Within r²SCAN+rVV10 shifted to the HSE06 gap, Cs2 Gd1 S4 Sc1 (P-3m1) is found to have an ordinary refractive index at 589 nm of 2.42 and a refractive index along the c axis at 589 nm of 2.31.
Within DFT (r2SCAN), Ag2 S6 Sc1 Ti2 (P-31m) is found to have a per-atom electron population of the occupied Ag(4d) states of 9.8, an E_F-referenced center of mass of the occupied Ag 4d partial DOS of -4.27 eV, a per-atom electron population of the occupied Sc(3d) states of 1.7, a per-atom electron population of the occupied Ti(3d) states of 2.6, an E_F-referenced center of mass of the occupied Ti 3d partial DOS of -3.58 eV and a per-atom electron population of the occupied S(3p) states of 4.8.